DFT results

gaseous Co(tBu-dad)2, tBu-dad: 1,4-di-tert-butyl-1,4-diazabutadiene by ωB97M(2)//PBE0-D3(BJ) => energy of the broken-symmetry quartet relative to the doublet 38.9 kJ/mol